[PBEsol] Ca6AuZn5 in No. 12, substitutional In impurity at the Zn site (next to 8 Ca), substitution level 1/15: ΔE_sub = -0.59 eV
[BEEF-vdW] ordered Mg0.5Zn0.5O in No. 33, (100)-oriented surface, d_slab = 5.7 Å: electron affinity χ = 3.68 eV
[r²SCAN+SOC] LuAlSi in Cmcm, neutral Lu-on-Al antisite, 36-atom cell, from the pure elements (remark: doubtful: it includes the strain energy of another functional's geometry): formation energy E_f = 0.82 eV
[r²SCAN] ordered SnSi1.5Ge0.5C2 in No. 44, (010)-oriented surface, d_slab = 5.1 Å: average nearest-neighbour interatomic distance = 1.986 Å, separation of the film's two opposite outermost atomic planes = 6.052 Å, shortest interatomic distance d_min = 1.800 Å
[MGGAC] Mo2Zn, (10-10) film, ~12 Å thick ({211} of the parent cubic lattice), outermost Mo replaced by Nb (remark: doubtful): work function Φ = 3.69 eV
[PBEsol] MnCo4Ru in No. 38 (remark: doubtful): mean atomic volume = 10.6 Å3/atom
[AM05] AgAlO2 in P63/mmc: calculated electronic band gap = 1.50 eV; vs observed: AgAlO2 (orthorhombic β, Pna21): band gap = 2.95 eV
[PBEsol+SOC] ScZn2SbO6 in R3, neutral Sb vacancy, 40-atom cell: total spin magnetic moment of the cell = 4.999 μ_B, highest spin moment of any atom = 0.577 μ_B, maximum absolute site-resolved orbital moment m_orb = 0.009 μ_B